Calculated properties

crystal	system	method	remark	result
parallel bilayer of MgCl2 on H-MoTe2 in AbA BcA stacking	stacking written from the bottom layer up, anion sites capitalized, lattice mismatch fully accommodated by strain	optB86b-vdW	not checked against measurements; sensitive to the choice of valence shells	interlayer distance between facing atomic planes 3.405 angstrom
gaseous NbH	name: niobium monohydride	r2SCAN-D4//ωB97X-D3(BJ)	not checked against measurements; a ground state's spin is unsure	adiabatic electron affinity 0.53 eV; VDE of the anion 0.53 eV
amorphous SiO$_{2}$ surface carrying 4.1 × 10¹⁴ OH/cm²	band of the antisymmetric C-H stretch of CH2 bonded to two C (mixed with the antisymmetric C-H stretch of CH2 bonded to C and Si; one mode per cell) at the reacting site after the step O-H* + Si(nPr)(OMe)3 → O-Si(nPr)(OMe)2* + MeOH, 1.5 nm² surface cell	GGA-PBEsol	not checked against measurements; one small patch, and a learned potential made the glass; the product may have lower forms; rough, from few k-points	integrated IR absorption intensity per cell, summed over both in-plane polarisations 3.4 km/mol
atomic I adsorbed on Si-terminated tetragonal MoSi2(112) precovered with 19.4 Mo per nm²	1.24 nm² cell	RPBE//rev-vdW-DF2	the same calculation in rev-vdW-DF2 missed its lab check on clean surfaces; the surface itself rearranges; the layer rearranges into a lower form than its reference	adsorption energy, with more negative values meaning stronger binding -3.80 eV; shift in adsorption energy vs. the clean surface (positive if weaker) -1.48 eV
a-InGaZnO$_{4}$	metal atom (of those within 4 Å) whose 1s level changes most at an O vacancy (charge +2)	LAK ΔSCF on r2SCAN geometries	not checked against measurements; a learned potential made the glass; some sites include a lasting rearrangement of the glass	1σ spread of the Ga 2p core-level binding-energy shift over 11 sites where that atom is Ga 0.40 eV; 1σ spread of the In 3d core-level binding-energy shift over 21 sites where that atom is In 0.25 eV; 1σ spread of the Zn 2p core-level binding-energy shift over 32 sites where that atom is Zn 0.47 eV
clean TiN(100) surface	reaction Ru(tmm)(CO)3 → Ru(tmm)(CO)2* + CO* (Ru(tmm)(CO)3 = tricarbonyl(trimethylenemethane)ruthenium) at a full inhibitor layer of butanethiol (bound by BuSH → C4H9S* + ½ H2; 5.6 per nm²), surface cell area 1.78 nm², p = 10 Pa	transition-state theory on optB88-vdW//r2SCAN+rVV10	not checked against measurements; from a constrained structure, not a true saddle; its electronic state is in doubt; the inhibitors move aside, over an unknown barrier; the reference layer relaxed to a lower form; with estimated vibrations	base-10 logarithm of the unimolecular rate constant from the adsorbed state in s⁻¹ at 250 °C -44.5
gas-phase dissociation GeCpMe3 → GeCpMe2 + CH3	-	r2SCAN-D4//ωB97X-D3(BJ)	not checked against measurements	ΔE$_{diss}$(0 K) 3.11 eV
otherwise Cl-passivated Si(001)-(2 × 1) surface	reaction PCl3(g) → PCl2* + Cl* (dissociative adsorption) at the two atoms of one dimer (bare Si and bare Si), cell area 2.36 nm²	transition-state theory on HSE06-D3(BJ)//r2SCAN+rVV10 with a ωB97M-V cluster correction	r2SCAN+rVV10 missed its lab check on barriers	log_10 k(1000 °C) for barrier crossing by the adsorbed reactant (k in s⁻¹) 12.2